Computed values

We ran DFT-HSE06 on the Ru_Hf defect in m-hafnium oxide (charge 0, spin 1, about C1 symmetry, nucleus: O with 1 Ru at 2.11 Å and 3 Hf at 2.15 to 2.27 Å, 2.11 Å from the atom with the most spin) and found that its isotropic ¹⁷O HFCC is -6.48 MHz, its anisotropic ¹⁷O hyperfine coupling constant b (A∥ = a + 2b) is 2.42 MHz, its ¹⁷O NQCC is -2.77 MHz, its η is 0.38, its integrated spin magnetization in the atom's Voronoi volume is 0.048 electrons and its s-projected spin magnetization within the atom's PAW sphere is 0.002 electrons.